First-principles data

r2SCAN on HSE06 geometries predicts that O on N's site next to Zr on Al's site in wurtzite AlN in P63mc (charge -1, spin 1/2, about Cs symmetry, nucleus: Al with 3 N at 1.93 to 1.96 Å, 2.7 Å from the atom with the most spin) has a ²⁷Al CQ of -10.2 MHz and a Voronoi atomic spin population ρ of 0.087 electrons.
DD-PBE0 on HSE06 geometries predicts that the Cl–Hf complex (Cl_O–Hf_Al) in α-Al₂O₃ (charge +1, spin 1/2, about C1 symmetry, nucleus: Al with 6 O at 1.81 to 1.99 Å, 3.19 Å from the atom with the most spin) has a ²⁷Al CQ of -3.94 MHz and a Voronoi atomic spin population ρ of 0.006 electrons.